Formula; Symmetry; Theory; High-frequency dielectric constant ε_∞ (r2SCAN)
monoclinic LiSbS2; C2/c; r2SCAN meta-GGA; 9.33
orthorhombic GeF2; Cmc21; r2SCAN meta-GGA; 2.34
tetragonal LiAgIn2Te4; I-4; r2SCAN meta-GGA; 7.72
monoclinic Lu2NbO5(OH); Pc; r2SCAN meta-GGA; 4.31
monoclinic KBiO2; C2/c; r2SCAN meta-GGA; 3.95
tetragonal Rb2Tl8S5; I422; r2SCAN meta-GGA; 9.90
Cs2Pt3Se4; R-3m; r2SCAN meta-GGA; 5.84
Sr2CaBr6; R-3; r2SCAN meta-GGA; 2.90
Cs2LuAlO4; I-4; r2SCAN meta-GGA; 3.10
monoclinic Al4(PO4)3(OH)3; C2/c; r2SCAN meta-GGA; 2.63
RbTlO2; R-3m; r2SCAN meta-GGA; 4.66
orthorhombic ZnGaAsTe; Pmn21; r2SCAN meta-GGA; 9.95